Calculations on the aqueous cleavage of the Si-O bond of Si(OSiH3)F2-OSiH3 (a cluster model of SiO2) by acetic acid (3 further explicit waters, etchant at 1 mol/L, associative path) with LC-ωPBE-D3(BJ)/SMD//B3LYP-D4 (remark: this method missed its lab check; in ωB97M-V/SMD it lies below a neighboring minimum, so is no barrier from that side) yield a ΔG‡(TS1) vs. separated reactants (Si–O formation, 25 °C) of 42.5 kJ mol⁻¹.
With PBEsol, we obtain for substitutional P at the Ru site of the Σ5 (210)[001] symmetric tilt grain boundary in CsCl-type RuAl (1.19 nm² per solute atom) (remark: not checked against measurements) a ΔE_seg for the lowest-energy segregation site, bulk RuAl substitutional reference (negative = attractive) of -2.71 eV.
With B3LYP-D4/C-PCM, we obtain for the first transition state in the aqueous cleavage of the Si-Si bond of Si(SiH3)(CH3)(OH)-SiH3 (a cluster model of silicon with carbon) by HF2⁻ (3 further explicit waters, etchant at 1 mol/L, associative path; at this point: Si-F forms) an interatomic distance r(Si-Si) for the bond to the departing group of 2.348 Å, an absolute value of the imaginary frequency of 114 cm⁻¹, a bond-forming Si–F distance of 2.103 Å and an entering group–reaction centre–leaving group angle of 78 deg.
Calculations on gaseous RhCp(C2Me2)(CO) (name: (2-butyne)(carbonyl)(cyclopentadienyl)rhodium) with ωB97X-D3(BJ) yield a smallest rhodium–carbon internuclear separation (central atom to ligand) of 1.836 Å, a max. central atom-ligand distance d(Rh-C) of 2.287 Å, a C-Rh-C2Me2 angle of 91 degrees, a C–Rh–Cp(centroid) angle of 137 deg and a C2Me2-Rh-Cp angle of 132 degrees.
With RPBE, we obtain for interstitially dissolved carbon at the asymmetric 22° boundary between (10 -9 -1 7) and (5 -11 6 7) facing planes in hcp ruthenium (site 63 of 101, sorted from most to least stable with an ML potential, 0.84 solute atoms nm⁻²) (remark: not checked against measurements) a segregation energy vs. lowest-energy bulk site in Ru (E_seg < 0: bound) of -0.37 eV.
Calculations on a free-standing (110) film of 3 cation layers cut from zinc blende (F-43m) GaN (clean slab, indexed to a 4.5 × 4.5 × 4.5 Å bulk cell) with HSE06 on r2SCAN+rVV10 geometries (remark: this method missed its lab check; the k-mesh can miss a band edge) yield an ionization energy from the bulk VBM averaged over both surfaces of 6.38 eV.
Calculations on tungsten [Im-3m] (uniaxial tension along [111] superimposed on a constant hydrostatic tensile stress of 2 GPa, other stress components relaxed, stress and strain relative to the hydrostatic state) with r2SCAN yield a transverse strain perpendicular to the loading direction and to [1-10] at 30% tensile strain of -7.0 %.
With rev-vdW-DF2, we obtain for SiH3OCH(CH3)2(a) → CH3CH(CH3)O(a) + SiH3(a) on the Si-terminated (111) surface of TiSi2 with the C54 structure (remark: a lower path, on which other bonds change too, may exist; the barrier may be too low, as DFT didn't follow the whole path; DFT didn't follow the whole path) a dTS(O-Si), breaking bond of 2.36 Å, a ν‡ (magnitude of the imaginary frequency, fixed slab) of 104 cm⁻¹, a q_Bader(ads) at the TS of -1.07 e and a zero-point energy correction to the forward activation energy of -0.05 eV.
Calculations on gaseous Ga(CF3)2 (name: bis(trifluoromethyl)gallium) with ωB97M-V//ωB97X-D3(BJ) (remark: not checked against measurements) yield an IE_v of 9.14 eV, an adiabatic IP of 7.97 eV, a vertical EA of 2.18 eV, an adiabatic electron affinity of 2.86 eV and a VDE (anion) of 3.40 eV.
With DD-PBE0, we obtain for the N-for-O substitution in amorphous Ga-Zn oxide with 2 Ga to every 1 Zn (at an O site with original Ga–O bond lengths of 1.84, 1.86 and 1.89 Å) (remark: a learned potential made the glass; not checked against measurements, and a related check on crystals missed; one site in one model) an energy of reaction of ½N2 with the oxygen vacancy of charge 0 to give a filled site of charge -1 (Fermi level at the bottom of the conduction band, negative if energetically favourable) of -1.71 eV and an energy of reaction of ½N2 with the oxygen vacancy of charge +2 to give a filled site of charge -1 (Fermi level at the bottom of the conduction band, negative if energetically favourable) of -3.97 eV.
With RPBE on rescaled r2SCAN geometries, we obtain for a freestanding (001) thin film (t = 1.02 nm) of titanium aluminide [P4/mmm] (indices of the four-atom cell, 5 atomic layers, both faces Al-terminated, 300 K, current along [1-10]) (remark: not checked against measurements) a width-normalized ballistic conductance of 8.88 G₀/nm, a Sharvin conductance per unit area of 0.670 ×10¹⁵ S/m², a (G_bal/A)/(G_bal/A)_bulk of 0.795 and an electrical conductivity normalized to the bulk value for the same constant relaxation time of 0.659.
With B2GP-PLYP-D3(BJ)//ωB97X-D3(BJ), we obtain for the gas-phase ion-pair formation e⁻ + Mo(EtCp)(CO)2(NO) → Mo(EtCp)(CO)2⁺ (rearranged) + NO⁻ + e⁻ (remark: not checked against measurements; a ground state's spin is unsure) a 0 K thermochemical limit for the reaction of 10.61 eV.
With PBEsol ΔSCF on r2SCAN geometries, we obtain for the C_O–Ga_Al complex in corundum (aluminum oxide) (charge -2, atom: Al with 3 O at 1.77 to 1.84 Å and 1 C at 1.99 Å, part of the defect) (remark: such values missed their lab check, which had only other elements) a ΔBE(Al 2p) vs. defect-free bulk of -1.38 eV.
Calculations on the γ-line for a rigid shift of 1/3[-12-10] on the (10-10) plane of osmium [P63/mmc] (3% compressive strain normal to the plane, including the work done against the constant normal stress) with LDA on r2SCAN geometries (remark: not checked against measurements) yield a γus (normal relaxation only) of 2185 mJ/m².
Calculations on the bcc-Mo Σ11[1-10](332) STGB with O impurities (interstitial dopant, areal concentration 1.07×10¹⁸ m⁻²) with LAK + Landauer transport (remark: the same calculation in r2SCAN missed its lab check on pure metals' clean boundaries; may not be converged) yield a ΔRA relative to the clean boundary of 0.024 fΩ m², a resistance-area product of 0.981 fΩ m², an average reflection probability R of 53.2 % and a ballistic Landauer conductance per unit area of 0.5419 ×10¹⁵ S/m².
With r2SCAN, we obtain for a Zn atom (bonded to 3 O; to 4 O without the defect; 1.64 Å from the defect) at an O vacancy (charge 0; the missing O was bonded to 2 In and 1 Zn; nearest metals Zn at 1.6 Å, In at 1.9 Å, In at 1.9 Å, Ga at 3.3 Å and Zn at 3.6 Å) in amorphous InGaZnO4 generated with a cooling rate of 3 K/ps (remark: such values missed their lab check; a learned potential made the glass) a ⁶⁷Zn quadrupole coupling C_Q (eQV_zz/h) of 17.6 MHz and an asymmetry ηQ of the quadrupole coupling tensor of 0.35.